When an interstitial O atom near the interface of Al2O3 with GaN(0001) (0.2 Å into the amorphous Al2O3 from interface 2, the N face, (000-1), of GaN against Al2O3, bonded to 3 Al at charge 0, bonded to 4 Al at charge -2) is calculated with TASK (remark: one site in one model; the defect moves or rebonds away from this site; its depth differs with its charge; the same calculation in HSE06 missed its lab check), the defect transition level (0/-2) above EV of GaN is 1.15 eV.
We ran HSE06 on an interstitial H atom near the interface of SiO2 with GaN(1-100) (z = 0.9 Å into a-SiO2 (z = 0 at interface 2), nearest bonded atoms 1 O at q = +1 and 1 Si at q = -1) (remark: one site in one model; its depth differs with its charge; this method missed its lab check) and found that its defect transition level (+1/-1) above EV of GaN is 3.12 eV, its E_CBM(GaN) − ε(+1/-1) is 0.09 eV, its +1/-1 trap level above the valence band edge of amorphous SiO2 is 4.36 eV and its separation between the amorphous SiO2 conduction-band edge and the +1/-1 trap level, EC − Et is 3.11 eV.